Calculated properties

r²SCAN ΔSCF on r²SCAN+rVV10 geometries predicts that a C atom (bonded to 3 H and C; one of 9 alike) of intact adsorbed Ta(NtBu)(NEt2)3 on clean (100) surface of silicon with p(2×2) ordering of buckled dimers (coverage 0.42 × 10¹⁴ cm⁻²) (remark: not checked against measurements; at best metastable, as a reacted form is lower) has a core-level C 1s binding-energy shift (relative to C bonded to 3 H and C in gaseous Ta(NtBu)(NEt2)3, a mean over 9 such atoms) of 0.36 eV, an initial-state part of the C 1s shift (relative to C bonded to 3 H and C in gaseous Ta(NtBu)(NEt2)3, a mean over 9 such atoms) of 1.42 eV and a final-state (screening) part of the C 1s shift (relative to C bonded to 3 H and C in gaseous Ta(NtBu)(NEt2)3, a mean over 9 such atoms) of -1.06 eV.
rev-vdW-DF2 gives cyclo[C(CH2CH3)(SiCl)CHCHCHCH] adsorbed on Co/Si-terminated CoSi2(110) a shortest adsorbate-to-substrate Si–Co bond distance of 2.18 Å, a minimum Si(ads)-Si(surf) bond distance of 2.46 Å, a shortest adsorbate-to-substrate C–Si bond distance of 1.95 Å, a maximum C-C bond length within the adsorbate of 1.56 Å, a C-Si bond length of the adsorbed species of 1.94 Å and a Si-Cl bond length of the adsorbed species of 2.09 Å.